Calculated properties

CsCl-type ScAg, +3% strain applied along the [001] axis / PET-OMAD-S (machine-learned potential) (remark: without LO-TO splitting) / highest phonon wavenumber at q = 0 (without LO–TO splitting) 171 cm-1
ordered Hf0.25Zr0.75N (space group P4/mmm) / GGA-PBEsol (remark: without LO-TO splitting) / highest phonon wavenumber at q = 0 (without LO–TO splitting) 532 cm-1